Computed values

compound; space group; system; functional; remark; transverse elastic wave velocity in the polycrystal [km s⁻¹]; elastic-constant Debye temperature TD [K]; expt.
Pd4FeV; Cmmm, orthorhombic; -; DFT-r2SCAN; doubtful; 2.678; 367.4; -
ordered Zr0.5Ti0.5Si0.75Ge0.25Te; C2, monoclinic; -; PET-MAD-S 1.6 (machine-learned potential); doubtful: it relaxed to a cell whose proportions differ from the given one's by over 8%; 2.373; 278.7; -
Ca3In2As4; C2/m; -; DFT-r2SCAN; -; 2.026; 228.9; -
Cs2MgSi; Cmcm; -; SOGGA; -; 1.333; 130.2; -
Ni12CoFe3; P4/mmm, tetragonal; -; DFT-r2SCAN; -; 3.412; 512.6; -
Mn3MoHf2; R-3m, rhombohedral; -; DFT-r2SCAN; doubtful; 2.719; 360.8; -
CrCu3; I4/mmm; -; DFT-r2SCAN; -; 2.698; 388.8; -
LuGe; Cmcm, orthorhombic; in the YGe lattice; HISS; -; 2.322; 270.5; -
Al5IrCoTa; P1, triclinic; -; MACE-MPA-0 (machine-learned potential); doubtful: it relaxed to a cell whose proportions differ from the given one's by over 8%; 2.418; 332.5; -
NaKRbSb; P63mc, hexagonal; -; DFT-HSE06; -; 1.794; 173.3; -
Rh2CrMg; P4/mmm, tetragonal; -; DFT-HSE06; -; 3.009; 410.9; -
ordered FeCoSi0.25Ge0.75; Cc, monoclinic; -; PET-OMat-S (machine-learned potential); -; 2.607; 384.1; -
CuNaI6; P-1, triclinic; -; DFT-PBEsol; -; 1.006; 98.35; -
Cu2CaSiSe3Te; Ama2, orthorhombic; -; PET-MAD-S 1.6 (machine-learned potential); -; 1.850; 213.9; -
CuAg2FrTe2; C2/m, monoclinic; -; DFT-PBEsol; -; 1.079; 107.8; -
ordered Cd0.75Hg0.25Se0.25S0.75; Ima2, orthorhombic; -; MACE-MPA-0 (machine-learned potential); -; 1.604; 178.4; -
LaYNa2O4; P2/m, monoclinic; -; DFT-PBEsol; -; 3.062; 412.9; -
CrOF2; P4/mmm, tetragonal; -; DFT-PBEsol; not the ground state; 4.783; 678.7; -
CrRu2Ni9; P4/mmm; -; DFT-r2SCAN; -; 3.232; 475.7; -
ScNbO4; Cmmm; -; DFT-r2SCAN; -; 4.537; 657.0; -
TaCrSr2O6; P4/mbm, tetragonal; -; PET-OMat-S (machine-learned potential); not the ground state; 3.811; 538.5; -
Nb2SrO5; Cmmm, orthorhombic; -; DFT-PBEsol; -; 4.174; 600.8; -
Fe6NO; R-3, rhombohedral; -; DFT-PBEsol; -; 3.371; 523.8; -
fcc Al; -; -; DFT (LDA); -; 3.340; 446.0; transverse speed of sound 3.1 km/s (273 K), Debye temperature 426 K (calorimetric)